We ran PBEsol on the (110) surface plane of TiAuCu2 (P4/mmm) (t_film = 4.5 Å) and found that its mean nearest-neighbour distance is 2.545 Å, its slab thickness between the outermost nuclei is 2.460 Å and its minimum interatomic distance is 2.509 Å.

We ran PBEsol on the (0001) surface plane of hcp Tl (t_film = 13.9 Å) (remark: doubtful: it includes the strain energy of another functional's geometry) and found that its surface energy σ is 0.41 J/m^2. As measured, Tl (phase not stated) has a mean surface energy of 0.562 J/m² (545 K, in vacuum or argon).

When a substitutional Nb impurity at the Ta site (Nb_Ta) in BaTaS3 (P6_3/mmc) (Nb doping level: 25%) is calculated with r2SCAN (remark: doubtful), the mean density of states in a window of roughly ±0.4 eV centred on EF is 0.237 states/eV per atom.

When CsCdI3 (Pm-3m) is calculated with r2SCAN, the volume per atom is 42.8 Å^3/atom.

When a neutral Na vacancy defect (Vac_Na) (site 1 of 2) in Na3Ag2Cl5 (Immm) (pure-element reservoirs, 30-atom supercell) is calculated with PBEsol, the E_f is 3.30 eV.

We ran MACE-MPA-0 (machine-learned potential) on the (11-20) surface plane of delafossite AgRhO2 (R-3m) (t_film = 9.3 Å) and found that its surface energy σ is 1.07 J/m^2.

We ran PBEsol on the (100) surface plane of In2BP2As (I-4m2) (t_film = 5.7 Å) and found that its mean nearest-neighbour distance is 2.289 Å, its slab thickness between the outermost nuclei is 4.834 Å and its minimum interatomic distance is 1.927 Å.

We ran LDA on a neutral S vacancy (site 1 of 2) in Hf2S2SeTe (Pm) (24-atom cell) and found that its mean density of states in a window of roughly ±0.4 eV centred on EF is 0.369 states/eV per atom.

When tetragonal perovskite SrHfO3 is calculated with PBE (remark: doubtful), the hole effective mass mh* harmonically averaged over directions is 2.028 m₀.

When ZrTi3S5O3 (Amm2) is calculated with PBE, the volume per atom is 18.0 Å^3/atom.

We ran PBE+D2 on the (311) surface plane of Pd (t_film = 10.5 Å) and found that its computed energy band gap is 0.00 eV. Experiment gives bulk Pd (Fm-3m) a band gap of 0 eV (a metal, no gap).

We ran PBE on a 2D sheet of Sn3H (F substitution at the outermost H sites) and found that its mean nearest-neighbour distance is 2.401 Å, its distance between the outermost atomic planes is 12.27 Å and its nearest-neighbour distance from a substitution site to the rest of the slab is 1.945 Å.